{"compound": "tungstenite (WS2)", "space_group": "P6_3/mmc, hexagonal", "system": "Pb_W defect", "method": "HSE06 hybrid DFT", "nearest-neighbour Pb–S distance, charge state 0 [Å]": 2.56, "Pb dopant offset from the lattice site at q = 0 [Å]": 0.08, "nearest-neighbour Pb–S distance, charge state -1 [Å]": 2.55, "Pb dopant offset from the lattice site at q = -1 [Å]": 0.08, "nearest-neighbour Pb–S distance, charge state -2 [Å]": 2.56, "Pb dopant offset from the lattice site at q = -2 [Å]": 0.12}